Formula & Case & Functional & Remark & Result \\
\hline
amorphous SiO₂ with 4.1 OH/nm² & tricarbonyl(trimethylenemethane)ruthenium adsorbed on a full inhibitor layer of butyltrihydroxysilane (bound by Si(nBu)(OH)3 + H* → SiC4H11O2* + H2O; 2.8 per nm²), less one molecule per cell,, in-plane cell area 1.45 nm² & transition-state theory on HSE06-D3(BJ)//r2SCAN+rVV10 & not checked against measurements; one patch of a glass that a learned potential made; the slab has a lower form; with estimated vibrations & activation energy for molecular desorption from the Arrhenius equation at 250 °C 0.55 eV; decadic logarithm of the molecular desorption rate constant in s⁻¹ at 150 °C 11.0; decadic logarithm of the molecular desorption rate constant in s⁻¹ at 250 °C 12.3 \\
unsupported 6-cation-layer HfO₂ (100) slab cleaved from the centrosymmetric orthorhombic Pbcn phase & indices based on a 4.9 × 5.7 × 5.2 Å unit cell, F substituted for 1 O per 30 Å² on each face, 2 F per O removed & r2SCAN+rVV10 & not checked against measurements; the k-mesh can miss a band edge & mean ionization potential (IP) of the top and bottom surfaces 8.72 eV; mean electron affinity of the two faces 3.43 eV; computed electronic band gap (counting any surface states) 5.29 eV \\
first transition state in the aqueous cleavage of the Ge-H bond of Ge(OH)3-H by water & 3 further explicit waters, in pure water, associative path; at this point: Ge-O forms and 2 H transfers & B3LYP-D4/C-PCM & - & length of the Ge–H bond to the leaving group 1.535 Å; imaginary-mode frequency ν_i (magnitude) 712 cm⁻¹; length of the forming Ge–O bond 1.978 Å; forming bond–leaving group bond angle 92 ° \\
gaseous SiOCl(OH) & name: chloro(hydroxo)oxosilicon & ωB97M-V without VV10//ωB97X-D3(BJ) & - & dipole moment μ 2.97 D \\
MoO₂ adsorbed on the Si-terminated (112) surface of tetragonal MoSi₂ & - & rev-vdW-DF2 & - & smallest bond length between Mo of the adsorbate and Si of the surface 2.56 Å; minimum Mo(ads)-Mo(surf) bond distance 3.29 Å; smallest bond length between O of the adsorbate and Si of the surface 1.70 Å; r(Mo–O) within the adsorbate 1.93 Å \\
AlN(10-10), with one NH2 on each top Al and one H on each top N, after adsorbing 8.6 HCl per nm² & reaction HCl(g) → HCl(surface, split or whole), 0.93 nm² slab cell & RPBE//r2SCAN+rVV10 & not checked against measurements & avg. reaction energy, zero to current coverage -1.08 eV; ΔE_r averaged over the coverage interval starting at 6.5 nm⁻² and ending at this coverage -1.28 eV \\
free-standing α-Al₂O₃ in the corundum structure (R3̄c, (101̄0) slab, thickness = 12 cation layers) & indices based on a 4.8 × 4.8 × 13.0 Å unit cell, F substituted for 3 O per 62 Å² on each face, 2 F per O removed & r2SCAN+rVV10 & not checked against measurements & surface stress along the 4.75 Å cell edge (tensile positive) -1.84 N/m; in-plane surface stress normal to the 4.75 Å lattice vector (positive = tensile) 0.02 N/m; absolute off-diagonal component of the surface stress tensor, with one axis along the 4.75 Å cell edge 0.01 N/m \\
amorphous InGaZnO4 of low density (5.53 g/cm³) & O atom (bonded to 1 In and 2 Ga; 3.48 Å from the defect) at an O vacancy (charge 0; the missing O was bonded to 1 In, 1 Ga and 1 Zn; nearest metals Ga at 1.6 Å, In at 1.8 Å, Zn at 1.9 Å, Zn at 3.1 Å and Zn at 3.1 Å) & r2SCAN & such values missed their lab check; a learned potential made the glass; includes a lasting rearrangement of the glass & NQCC C_Q for ¹⁷O 4.89 MHz; quadrupole asymmetry parameter η 0.73 \\